δ′-Ti2N(101) surface (I41/amd), 3.7-Å-thick slab
functional: r²SCAN
mean nearest-neighbor separation: 1.944 Å
slab thickness d between the centres of the outermost atoms: 2.470 Å
minimum interatomic distance: 1.931 Å

Al2GeTe (I-42d), (110) surface, 10.5 Å film
functional: MS-PBEl
remark: doubtful: it includes the strain energy of another functional's geometry
γ_surf: 0.63 J/m²

Ge5Si2C (Cm), neutral germanium-on-silicon antisite defect (site 2 of 2), 32-atom cell, chemical potentials of the pure elements
functional: SOGGA11
remark: doubtful: it includes the strain energy of another functional's geometry
formation enthalpy: 0.07 eV

ordered GeTe0.75Se0.25 (Pm-3m)
functional: LDA
arithmetic mean of the Voigt and Reuss shear moduli: 48.40 GPa
Hill-averaged Young's modulus: 115.3 GPa
highest Γ-point phonon frequency of the simulation cell: 117.0 1/cm
polycrystalline Poisson's ratio ν (Hill average): 0.191
polycrystalline P-wave velocity: 4.475 km/s
polycrystalline shear wave velocity: 2.765 km/s

MgHfNi4 (F-43m), neutral Hf vacancy, 24-atom cell
functional: mBEEF
DOS within ~0.4 eV of E_F: 0.817 states/eV per atom

lithium calcium hafnium fluoride (Li2CaHfF8) (I-4), neutral interstitial hydrogen atom, 24-atom cell, chemical potentials of the pure elements
functional: vdW-DF
remark: doubtful: it includes the strain energy of another functional's geometry
formation enthalpy: 2.88 eV

intermetallic SrIrZn2(11-20) surface (R-3m), 10.7-Å-thick slab
functional: LDA
calculated band gap: 0.00 eV

intermetallic Ca2Rh3Zn (R-3m), neutral rhodium vacancy, 24-atom cell, chemical potentials of the pure elements
functional: GGA-PBEsol
formation enthalpy: 1.38 eV

YCuBi2 (P4/nmm), (100) surface, 4.5 Å film
functional: r²SCAN+D3(BJ)
ionisation energy: 4.09 eV

rhodium copper germanide (Rh2CuGe) (Fm-3m), iridium atom occupying a rhodium lattice site, 1/16 substitution
functional: r²SCAN
substitution energy: 0.60 eV

Y2SiS (I41/amd)
functional: GGA-PBEsol
E_f: -1.50 eV per atom

molybdenum tantalum aluminum carbide (MoTa2AlC3) (Cm)
functional: LDA
calculated band gap: 0.00 eV

intermetallic CaAg3In(100) surface (I4mm), 6.2-Å-thick slab
functional: HSE
work function Φ: 3.34 eV

GeSiCSn(100) surface (Pmm2), 9.0-Å-thick slab
functional: HSE
DOS within ~0.2 eV of E_F: 0.099 states/eV per atom

ordered In0.75Al0.25P (I-42m), neutral aluminum vacancy, calculated in a cell of 32 atoms
functional: r²SCAN
remark: doubtful
M_tot per cell: 0.187 μ_B
maximum local spin moment: 0.016 μ_B

PdNb2S3Se3 (Cm), free-standing 2D crystal, 2-layer-thick film
functional: r²SCAN+D3(BJ)
mean nearest-neighbor separation: 2.443 Å
vertical height h between the lowest and highest atoms: 9.818 Å
average spacing between adjacent layers: 6.075 Å